Calculated properties

formula, symmetry, case, experiment, method, calculated widest gap in the density of states around EF [eV], calculated energy of the lowest unoccupied state relative to the highest occupied state [eV]
In2S3, R-3c, "Cr substituting for In, 1 in 12", "undoped In2S3 (β, I41/amd): band gap 2.0 eV (direct)", GW (G₀W₀@r²SCAN), 1.501, 1.501
Mg2CdSe3, Cc, -, -, r²SCAN+D3(BJ), 2.456, 2.456